Simulation summary

crystal	space group	functional	result
LuF₃	Pm3̄m	r2SCAN	net magnetic moment 0.00 μB per atom
Na4CoO4	Cmcm	r²SCAN+U	largest atomic moment 3.03 μB; magnetisation 0.00 T; lead of parallel spins over the best other order -16.2 meV per magnetic atom
NaRuO₃	Pnna	r2SCAN	largest atomic moment 0.50 μB; magnetisation 0.20 T
KPaF₆	P3̄1c	r2SCAN	density 3.99 g/cm³; cohesive energy 5.40 eV/atom
ordered Na₀.₅Li₁.₅SO₄	P1̄	HSE06	calculated band gap 7.26 eV
BaCeO₃	Cmcm	r2SCAN	net magnetic moment 0.00 μB per atom
C₈H₆O₄S₂	P1̄	r²SCAN+D4	density 1.73 g/cm³; energy above competing phases 177 meV/atom
Hg₂CdO₃	Ama2	r²SCAN+rVV10	shear modulus 13 GPa; Young's modulus 36 GPa